According to r2SCAN+rVV10, MgBe2Se3 (space group Cc) has a formation enthalpy of -1.06 eV per atom.